r2SCAN predicts that TbGa6 (P4/nbm, tetragonal) has a unscreened plasma energy of free electrons of 4.54 eV, a least unscreened plasma energy over polarisations of 2.80 eV, a lowest plasmon of 14.15 eV, a plasmonic quality −ε1/ε2 at 633 nm of 0.01, a sunlight absorbed by an opaque piece of 35 % and a daylight through a 10 nm film of 12 %.